Simulation summary

Ba5CaMg4 (space group P4/mmm), (101) surface, 12.6 Å film by r2SCAN+SOC => E_vac − E_F 2.67 eV
SbGaTe3 (space group P21/m) by rVV10 (remark: without LO-TO splitting) => maximum zone-center phonon frequency (no LO-TO splitting) 210 1/cm